With HSE06, we obtain for triclinic Ni(N2H5)2(SO4)2(1 0 0) surface (space group No. 2) (top layer O (out of SO2), then H, SO (out of SO2) and O, from the bulk band edges) an ionization potential (IP) of 8.71 eV.
With r²SCAN with HSE06 band edges, we obtain for F on O's site in HfGeO4 (space group I41/a) a zero-phonon line for hole capture in charge state -1 of 4.46 eV, a structural relaxation energy after a defect of charge -1 captures a hole of 1.34 eV, an average phonon energy for hole capture in charge state -1 of 69 meV, a lower-bound Huang-Rhys factor for capture of a hole by the defect with charge -1 of 19.4, a classical activation energy for non-radiative capture of a hole by the defect with charge -1 of 1.83 eV and a vertical emission energy for radiative hole capture by the -1 state of 3.13 eV.